DFT results

PBEsol gives Sr₂PtAuGa₁₂ (I4/mmm, No. 139) a lowest ω_opt(Γ) (< 0 if imaginary) of 55.66 cm^-1.
HISS gives C8H9NTe (P-1) a theoretical direct band gap of 2.817 eV.